First-principles data

r²SCAN run on TaNbVC2 [R3m] finished: cell volume per atom = 12 Å³/atom
GGA-PBE run on Ba3PBi [P6_3/mmc, no. 194] finished: heat of formation = -0.9 eV per atom
GGA-PBE run on WVN2 [Pmma] finished: cell volume per atom = 10 Å³/atom
PET-OMat-S (machine-learned potential) run on ordered CdSe0.5Te0.5 [P3m1, no. 156] finished: heat of formation = -0.5 eV per atom
SevenNet-0 (machine-learned potential) run on CuAu-ordered Ga0.5In0.5Sb finished: cell volume per atom = 33 Å³/atom
HSE03 run on Ge2SbScSe5, freestanding sheet, bilayer, 0° twist, Se over deeper-lying Se (remark: doubtful: the step to a band edge, which was taken from another method's bands, may not hold here) finished: computed bandgap energy = 0.0 eV
MACE-MPA-0 (machine-learned potential) run on La2Br3Cl3 [P-6], 1 + 1 superlattice finished: elastic Debye temperature θD = 202.5 K
PET-MAD-S 1.6 (machine-learned potential) run on ZrTi [P-3m1], 4 + 4 superlattice finished: cell volume per atom = 20 Å³/atom